Compound, Case, Functional, Intra-adsorbate C–O bond length [Å], Intra-adsorbate Al–N bond length [Å], Maximum C–N bond distance in the adsorbate [Å], Maximum Al–H bond distance in the adsorbate [Å]
AlH2(dmap) adsorbed on Al-terminated Ni2Al3(10-11), dmap: 1-dimethylamino-2-propoxide, rev-vdW-DF2, 1.43, 2.09, 1.49, 1.78